Compound	Symmetry	Case	Theory	Result
Mn-Ru compound MnRu3	No. 59	-	r2SCAN	distance from Mn to its farthest first-shell neighbor 2.705 Å
Mn-Fe-Al compound MnFe2Al3	No. 65	under an applied pressure of 4 GPa	PBEsol	distance from Mn to its farthest first-shell neighbor 2.895 Å; volumetric change -2.192 %